compound & symmetry & case & experiment & functional & result \\
\hline
GaNi$_{2}$Ti & P4/mmm, #123 & lattice fixed to that of TiNi$_{2}$Al & - & DFT (r2SCAN) & mean distance to the nearest neighbour 2.541 Å; mean distance from the Ga site to its 14 nearest neighbours 2.719 Å \\
NbRu2Mg & Fm-3m & - & - & PET-OMat-S (machine-learned potential) & longitudinal speed of sound in a polycrystal 5.665 km/s; transverse speed of sound in a polycrystal 2.822 km/s; elastic Debye temperature 378.6 K \\
BiCuS$_{2}$ & I-42d, #122 & lattice fixed to that of CuInS$_{2}$ & unstrained BiCuS2 (Pnma): band gap 1.65 eV (approximate value) & vdW-DF & calculated band gap 0.26 eV \\
NaAlS2 & P-3m1 & - & - & DFT (r2SCAN) & bulk modulus 66 GPa \\